Calculated properties

Formula; Symmetry; Case; Method; Remark; Result
HfO2; Pca21; C on O's site next to Y on Hf's site, in its lowest form at each charge; DFT (r2SCAN); not checked against measurements; "V_rel (q = +1, E_F = VBM) 11.1 Å3; relaxation volume (charge state +1, electron reservoir at the CBM) 12.9 Å3; linear strain dependence of the formation energy under in-plane biaxial tension on (001), defect charge +1, Fermi level pinned at the valence band edge -251 meV/%; linear coefficient of E_f(ε) for uniaxial stress in the [100] direction, ε > 0 in tension, charge state +1, ε_F at the VBM -13 meV/%"
alpha-Al2O3; R-3c, No. 167; Ge–Zr defect pair (Ge_Al–Zr_Al), most stable geometry for each charge state; DD-r²SCAN; not checked against measurements; "V_rel (q = -1, E_F = VBM) 23.5 Å3; relaxation volume (charge state -1, electron reservoir at the CBM) 15.4 Å3"
Si; -; Al–vacancy defect pair (Al_Si–V_Si), most stable geometry for each charge state; hybrid DFT (HSE06); -; "defect relaxation volume for q = 0 -16.8 Å3; (dE_f/dε_∥)_min over orientations, (001) biaxial strain, tension positive, q = 0 100 meV/%; (dE_f/dε_∥)_max over orientations, (001) biaxial strain, tension positive, q = 0 144 meV/%; minimum ∂E_form/∂ε over orientations, uniaxial tension along [110] with lateral relaxation, charge state 0 -19 meV/%; maximum ∂E_form/∂ε over orientations, uniaxial tension along [110] with lateral relaxation, charge state 0 113 meV/%"
4H-SiC; P63mc; Ti on Si's site next to interstitial N, in its lowest form at each charge; DD-r²SCAN; "the spin is unsure; not checked against measurements"; "V_rel (q = +1, E_F = VBM) 13.7 Å3; relaxation volume (charge state +1, electron reservoir at the CBM) 14.2 Å3; linear strain dependence of the formation energy under in-plane biaxial tension on (001), defect charge +1, Fermi level pinned at the valence band edge -240 meV/%; lowest slope of formation energy vs. tensile strain among defect orientations, uniaxial stress along [100], charge +1, Fermi level at the valence band maximum -103 meV/%; formation energy change per unit tensile strain under [100] uniaxial stress, highest value over orientations, q = +1, E_F at the valence band maximum -82 meV/%"
m-ZrO2; -; Mo substitutional on Zr, most stable geometry for each charge state; DD-r²SCAN; not checked against measurements; "V_rel (q = +1, E_F = VBM) -5.6 Å3; relaxation volume (charge state +1, electron reservoir at the CBM) -5.3 Å3"
GaAs; -; As–C defect pair (As_Ga–C_As), most stable geometry for each charge state; DD-r²SCAN; -; "V_rel (q = -1, E_F = VBM) -15.9 Å3; relaxation volume (charge state -1, electron reservoir at the CBM) -34.1 Å3; linear strain dependence of the formation energy under in-plane biaxial tension on (001), defect charge -1, Fermi level pinned at the valence band edge 85 meV/%; lowest slope of formation energy vs. tensile strain among defect orientations, uniaxial stress along [110], charge -1, Fermi level at the valence band maximum 34 meV/%; formation energy change per unit tensile strain under [110] uniaxial stress, highest value over orientations, q = -1, E_F at the valence band maximum 50 meV/%"